Calculated properties

an S vacancy with added F near the interface of h-BN on monolayer MoS2, 1.5 Å into the monolayer MoS2 from interface 1; HSE06+D3(BJ) (remark: one site in one model; the defect moves or rebonds away from this site; includes a wider rearrangement of the stack; not checked against measurements); passivation reaction energy (negative if exothermic) exchanging atoms with F2 molecules at a Fermi level at mid-gap of monolayer MoS2 -3.66 eV; passivation reaction energy (negative if exothermic) from HF, releasing 1/2 H2 (Fermi level at mid-gap of monolayer MoS2) -0.75 eV
near-interface Ga dangling bond (three As neighbours) with an extra F, HfO2 on GaAs(110), 0.9 Å from interface 1 into the GaAs, whose upper (110) face abuts HfO2; r²SCAN (remark: one site in one model; the site was built around H, so may be tight; a lower structure may be missing; the passivant also bonds to other atoms; not checked against measurements); defect passivation energy with a reservoir of F2 molecules and a mid-gap Fermi level in GaAs (negative for an exothermic reaction) -4.92 eV; ΔE_r of passivation by HF releasing 1/2 H2 (ΔE_r < 0 exothermic), E_F = midgap of GaAs -2.10 eV